First-principles data

Within HSE06, AgZn2AlS4 [I-42m] is found to have a computed direct gap E_g^dir of 3.14 eV.

Sc3AuO [I4/mcm, #140] was studied in r2SCAN, where its K_0 equals 121 GPa.

Within r2SCAN, a (311) slab of Zr4Pd2O [Fd-3m, #227] is found to have a surface energy of 1.82 J/m2.

GaOF [Pmn21] was studied in HSE06, where its computed band-gap energy equals 4.15 eV.

Within r2SCAN, Fe6Si2B [P-62m, #189] is found to have a K_0 of 208 GPa.

Hg2CdTeSe2 [I-4m2] (start: HSE06) was studied in G0W0@HSE06 with spin-orbit coupling, where its classification margin from one-shot GW equals 0.25 eV and its signed inversion gap at the G0W0 level (negative when bands are inverted) equals 0.25 eV.

YAl2Si2 [P-3m1, #164] was studied in phonons alone in r2SCAN, at 300 K, where its mean free path of conduction electrons at 300 K with the r2SCAN meta-GGA equals 12.1 nm.

Within r2SCAN, koutekite (Cu5As2) is found to have a formation energy per atom of 0.05 eV/atom.

Within r2SCAN, a (11-22) slab of Sc5Ge3 [P6_3/mcm, #193] is found to have a work function φ of 3.52 eV.

Within r2SCAN, Dy2MgSi2 [P4/mbm, #127] (remark: 4f moments left out) is found to have a net spin moment of 0.00 μ_B/atom.

The (11-20) surface of Ag6BiF12 [R-3] was studied in r2SCAN, where its work function φ equals 6.30 eV.

In experiments on SrS (Fm-3m), the smallest direct gap is 4.83 eV (NaCl structure, 2 K, at X). Within HSE06, rock-salt SrS is found to have a computed direct gap E_g^dir of 3.99 eV.

YZr2N3 [P-3m1] was studied in PBEsol, where its smallest principal value of the phonon-limited resistivity tensor at 300 K equals 14.72 μΩ cm, its resistivity anisotropy ρ_max/ρ_min equals 1.16, its Ziman resistivity ρ_e-ph at T = 77 K equals 1.09 μΩ cm, its phonon-limited TCR at 300 K equals 0.453 % per K, its electron momentum relaxation time at 300 K (Drude model) equals 7.9 fs and its plasma frequency (PBEsol) equals 6.33 eV.

Mg2Zn3SeS4 [Cmc21] was studied in r2SCAN, where its ε_∞ equals 4.82, its frequency of the softest optical mode at the Brillouin-zone center equals 69 cm⁻¹ and its highest Γ-point phonon frequency including LO–TO splitting equals 408 cm⁻¹.

CaVO2 [C2/m] (temperature: 300) was studied in HSE06, where its Γ_4ph/Γ_total of heat-carrying modes (300 K, BTE, HSE06) equals 7.5 % and its mean free path above which phonons carry half of the heat at 300 K (Boltzmann transport, HSE06) equals 63.8 nm.

Within r2SCAN, Sc2RuIr [Fm-3m] is found to have a net spin moment of 0.00 μ_B/atom.

Mn3NiP2 [P-62m, #189] was studied in r2SCAN (remark: the magnetic order is undecided), where its largest local moment equals 3.49 Bohr magnetons, its magnetic polarization J equals 0.72 T, its absolute spin polarisation at the Fermi level equals 21 % and its ferromagnetic stabilization energy relative to the lowest competing magnetic order equals -35 meV per magnetic atom.

Sc3In5O12 [Ia-3d] was studied in r2SCAN, where its net spin moment equals 0.00 μ_B/atom.

Within r2SCAN, LiNbO3-type ZnSnO3 [R3c, #161] is found to have a calculated density of 6.84 g cm⁻³, a signed distance to the hull of all other phases (positive above) of 32 meV per atom and an atomization energy per atom of 4.36 eV/atom.

Within r2SCAN, for the best-conducting or the mean polarisation, ScMn2Al5 [I4/mmm, #139] (remark: above a zero of ε1 at 0.61 eV that is too damped to count) is found to have an energy of the lowest-lying plasmon mode for the most conducting or the mean polarization of 16.43 eV.

KBaPO4 [Pnma, #62] (temperature: 300) was studied in Boltzmann equation in the hybrid HSE06, where its average κ_L at 300 K (HSE06, BTE) equals 0.84 W m-1 K-1, its κ_L along the lowest-κ direction at 300 K (HSE06, BTE) equals 0.76 W m-1 K-1, its HSE06 Boltzmann-transport lattice thermal conductivity anisotropy (highest/lowest direction) at 300 K equals 1.18, its phonon ⟨Γ/ω⟩ at 300 K (HSE06, BTE) equals 5.70 % and its off-diagonal fraction κ_OD/κ_L at 300 K from phonon Boltzmann transport at the HSE06 level equals 37.00 %.

Within r2SCAN+rVV10, zinc-blende ZnTe is found to have a hydrostatic piezoelectric charge coefficient of 0.0 pC/N, a maximum shear piezoelectric coefficient of 1.6 pC/N and a largest squared coupling factor of the thickness-shear mode of 0.1 %.

LiNdTi2O6 [Pmc21] was studied in HSE06 (remark: 4f levels left out), where its computed band-gap energy equals 4.69 eV.

ScTa2O6 [P321, #150] was studied in r2SCAN, where its current spin polarization P (majority minus minority) equals 77 %, its ħω_p (minimum over directions) equals 0.95 eV, its max. eigenvalue of the ω_p tensor equals 1.51 eV, its resistivity–MFP product equals 57.3 10⁻¹⁶ Ω m², its resistivity times electron mean free path along the axis where the product is smallest equals 31.1 10⁻¹⁶ Ω m² and its ρ_0λ along the worst transport axis equals 98.9 10⁻¹⁶ Ω m².

Within HSE06, La2SnTe [C2/c] is found to have a calculated density of 6.22 g cm⁻³ and a signed distance to the hull of all other phases (positive above) of 15 meV per atom.

A (021) slab of MnAu5 [Pmmn, #59] was studied in r2SCAN, where its surface energy equals 1.13 J/m2.

Within phonons alone in r2SCAN, at 300 K, TiNb2C3 [C2/m, #12] is found to have an electronic mean free path ℓ at T = 300 K from r²SCAN, with any spin–orbit coupling correction included of 4.6 nm and a ρ_ph(300 K) of 22.86 μΩ cm.

Within HSE06, CaGd2Te4 [P2/m, #10] is found to have a computed band-gap energy of 1.29 eV.

PbSn3 [P-4m2, #115] was studied in r2SCAN+rVV10, where its mean atomic volume equals 36.4 Å³/atom.

Within HSE06, BaLa2ZnS5 [I4/mcm] is found to have a net spin moment of 0.00 μ_B/atom.

MgSb2Te4 [R-3m, #166] was studied in HSE06, where its computed band-gap energy equals 0.99 eV.

Within r2SCAN, SrPt3O6 [Cmmm, #65] is found to have an ε_∞ (r2SCAN) of 11.80.